DFT results

When Ba₃OSe₂ (P3̄m1, no. 164) is calculated with GGA-PBEsol, the bulk modulus is 47 GPa.
When CrRu3 (Pm-3m) is calculated with SevenNet-l3i5 (machine-learned potential) (remark: without LO-TO splitting), the highest zone-center phonon frequency is 196 cm⁻¹.
We ran GGA-PBEsol on Ni₃Ru₃MoNb₂W₃ (P1̄, no. 2) and found that its volume is 14 Å³ per atom.
When Ga2Al2AsP2Sb (Cmm2) is calculated with GGA-PBEsol, the mean electron effective mass is 0.13 electron masses.
When AgHfPO5 (C2/c) is calculated with r²SCAN, the calculated band gap is 3.4 eV.
When ordered NaMg₀.₅Zn₀.₅BN₂ (C222, no. 21) is calculated with RS-DDH, the calculated band gap is 4.0 eV.
We ran SCAN+rVV10 on TaPtSe3Te (Cm) (remark: doubtful: the average over energy may be far from the value at the Fermi level itself, and can even change the other way) and found that its density of states within about 0.2 eV of the Fermi level is 0.533 states/eV per atom.
We ran GAM on Ag₂CaGe₂ (Fmmm, no. 69) and found that its density of states within about 0.4 eV of the Fermi level is 0.370 states/eV per atom.
When CdZn3Te4 (P-43m) (on the lattice of PbZn3Te4) is calculated with r²SCAN, the mean distance to the nearest neighbour is 2.763 Å and the mean distance from the Cd site to its 4 nearest neighbours is 2.882 Å.
When Ag₅Ca (F4̄3m, no. 216) is calculated with GGA-PBEsol, the Drude plasma energy (mean over directions) is 5.474 eV, the resistivity times mean free path, ρλ (mean over directions) is 13.34 10⁻¹⁶ Ω m², the Poisson's ratio (Hill average) is 0.366, the longitudinal speed of sound in a polycrystal is 3.765 km/s, the transverse speed of sound in a polycrystal is 1.728 km/s and the elastic Debye temperature is 216.4 K.
When GaCoIr₂ (P4/mmm, no. 123) is calculated with DFT-LDA (remark: not the ground state), the net magnetic moment is 0.3 μB per atom.
When GaTaHfC (P3̄m1, no. 164) is calculated with MACE-MPA-0 (machine-learned potential), the volume is 15 Å³ per atom.